DFT results

- triclinic Hf3SnB8O20 in #1: r²SCAN E_f -2.83 eV per atom